According to VASP (PBEsol), zinc-doped GaAs with a dopant concentration of 10^20 cm⁻³, annealed at 450 °C after growth at 600 °C, an anion share of 0.5 and a hydrogen partial pressure of 10^−1 bar has a base-10 logarithm of the hole concentration per cm³ of 20.00, an acceptor ionisation energy of 0.0212 eV, a common logarithm of the compensating charge per cubic centimetre of 13.22 and a supersaturation expressed as a chemical potential difference of -0.195 eV.

According to HSE (33% exact exchange) defect energies in mass action, AlSb, doped with 10^17.55 cm⁻³ Zn, grown at 400 °C with anion share 0.3 has a base-10 logarithm of the hole concentration per cm³ of 17.48 and a supersaturation expressed as a chemical potential difference of -0.266 eV.